DFT results

Task: estimate the optB86b-vdW result for AgPtPdIrO6 (space group #146).
Answer: average volume per atom 12 Å³ per atom